Computed values

* (010)-oriented Ba1 Bi1 Ge1 Pt2 surface (P2_1/m, No. 11), 9.3-Å-thick slab: r2SCAN meta-GGA ⟨d_NN⟩ 2.680 Å, film thickness (nucleus to nucleus) 7.586 Å, shortest nearest-neighbor distance 2.414 Å
* YZn2Ga2 (P4/nmm), (100) surface, 4.1 Å film: r2SCAN meta-GGA ⟨d_NN⟩ 2.605 Å, film thickness (nucleus to nucleus) 2.537 Å, shortest nearest-neighbor distance 2.490 Å
* GaO (gallium(II) oxide) (Imm2, No. 44), (110) surface plane, 5.8-Å-thick slab: r2SCAN meta-GGA ⟨d_NN⟩ 1.831 Å, film thickness (nucleus to nucleus) 4.735 Å, shortest nearest-neighbor distance 1.800 Å
* (101)-oriented Ga6 Sn1 surface (P4/nbm, No. 125), 9.4-Å-thick slab: DFT (PBEsol) ⟨d_NN⟩ 2.686 Å, film thickness (nucleus to nucleus) 8.367 Å, shortest nearest-neighbor distance 2.598 Å